{"compound": "Nb4ZrN5", "space_group": "I4/mmm, No. 139", "method": "DFT (PBE)", "DOS near EF (about ±0.2 eV) [states/eV per atom]": 0.389}
{"compound": "rhombohedral graphite (carbon)", "space_group": "R-3m, No. 166", "system": "-2% biaxial strain parallel to (0001)", "method": "GFN1-xTB (tight binding)", "energy relative to the unstrained structure [meV per atom]": 34.06, "mean in-plane normal stress in the tension-positive convention [GPa]": -33.34}
{"compound": "wurtzite aluminum phosphide", "space_group": "P6_3mc, No. 186", "system": "under uniaxial strain of +3% in the [1-100] direction", "method": "PET-OMat-S+D3(BJ) (machine-learned potential)", "volume per atom [Å³/atom]": 21}
{"compound": "YFe4Al8", "space_group": "I4/mmm", "method": "PET-OMat-S (machine-learned potential)", "formation enthalpy [eV/atom]": -0.4}
{"compound": "Pb2ZrSnO6", "space_group": "P4/mmm", "method": "vdW-DF-cx", "remark": "doubtful: it includes the strain energy of another functional's geometry", "formation enthalpy [eV/atom]": -2.1}
{"compound": "ordered Cd0.5Zn0.5Te", "space_group": "P-4m2, No. 115", "system": "constrained to the HgZnTe2 lattice", "method": "DFT (PBE)", "c33 [GPa]": 54.66, "c44 [GPa]": 23.27, "Voigt-Reuss-Hill Poisson ratio ν_VRH": 0.303, "longitudinal sound velocity vl (polycrystalline) [km s⁻¹]": 3.382, "speed of sound (shear waves, polycrystal) [km s⁻¹]": 1.800, "Debye temperature from elastic wave velocities [K]": 186.0}
{"compound": "CoTaB2", "space_group": "Pnma, No. 62", "method": "DFT (PBE)", "volume per atom [Å³/atom]": 10}
{"compound": "ordered In0.5Ga0.5N", "space_group": "R-3m, No. 166", "method": "DFT (PBEsol)", "remark": "without LO-TO splitting", "highest optical phonon frequency at Γ [cm-1]": 563}
{"compound": "ZrFePTe2", "system": "two-dimensional crystal", "method": "WC", "calculated VBM–CBM gap [eV]": 0.0}
{"compound": "BiZn2Br", "space_group": "P3m1, No. 156", "method": "DFT-LDA", "remark": "without LO-TO splitting", "highest optical phonon frequency at Γ [cm-1]": 202}
{"compound": "SrMgZnN2", "space_group": "P2/c", "method": "PBE0", "calculated VBM–CBM gap [eV]": 2.8}
{"compound": "infinite-layer CuCaO2", "method": "DFT (PBEsol)", "Debye temperature from elastic wave velocities [K]": 562.1}
{"compound": "PdCo", "space_group": "P-6m2, No. 187", "system": "under uniaxial strain of -0.75% in the [0001] direction", "method": "EAM (force field)", "remark": "without LO-TO splitting", "highest optical phonon frequency at Γ [cm-1]": 268}
{"compound": "half-Heusler NiScSb", "method": "PBEsol+U", "K0 [GPa]": 115}
{"compound": "TaMoTe4", "system": "sheet", "method": "DFT-LDA", "DOS near EF (about ±0.2 eV) [states/eV per atom]": 0.739}
{"compound": "Pb2ScSbO6", "space_group": "P4/mmm, No. 123", "system": "+1.2% biaxial strain parallel to (100)", "method": "r2SCAN+rVV10", "volume per atom [Å³/atom]": 13}
{"compound": "SnSiO4", "space_group": "R-3m", "system": "at 2 GPa", "method": "rigid-ion Morse (force field)", "volume per atom [Å³/atom]": 22}
{"compound": "TiZrPbSrO6", "space_group": "Pmm2, No. 25", "method": "MACE-MPA-0 (machine-learned potential)", "wavenumber of the lowest-lying optical phonon at the Brillouin zone centre (negative if imaginary) [cm-1]": 20.10}
{"compound": "double perovskite barium iron molybdate", "method": "WC", "calculated VBM–CBM gap [eV]": 0.0}
{"compound": "ordered GaP0.5Sb0.5", "space_group": "P-4m2, No. 115", "system": "+3% biaxial strain parallel to (001)", "method": "DFT (PBEsol)", "lattice parameter a [Å]": 4.201, "unit-cell parameter c [Å]": 5.637, "mass density [g/cm3]": 4.878, "mean nearest-neighbour distance [Å]": 2.491, "shortest Ga–neighbor distance in the first coordination shell [Å]": 2.450, "largest Ga–ligand distance in the first coordination shell [Å]": 2.615}
{"compound": "α-quartz silica", "space_group": "P3_121, No. 152", "system": "-1% biaxial strain parallel to (0001)", "method": "DFT (PBE)", "energy relative to the unstrained structure [meV per atom]": 1.004, "mean in-plane normal stress in the tension-positive convention [GPa]": -0.793}
{"compound": "MnSiCO", "space_group": "Cm, No. 8", "system": "under biaxial strain of +1.5% in the (001) plane, other dimensions fixed", "method": "DFT (PBE)", "mean nearest-neighbour distance [Å]": 1.870, "shortest O–neighbor distance in the first coordination shell [Å]": 1.770, "largest O–ligand distance in the first coordination shell [Å]": 1.770}
{"compound": "ordered CuGa0.5Al0.5O2", "space_group": "P-3m1, No. 164", "method": "DFT (PBEsol)", "G_VRH [GPa]": 70.65, "E_VRH [GPa]": 186.7, "c11 [GPa]": 267.8, "c12 [GPa]": 82.43, "c13 [GPa]": 102.4}
{"compound": "BaSrRu2O6", "space_group": "Imm2", "method": "DFT (PBEsol)", "DOS near EF (about ±0.2 eV) [states/eV per atom]": 0.508, "DOS spin polarization near EF [%]": -11.16, "largest atomic spin magnetic moment [Bohr magnetons]": 1.140}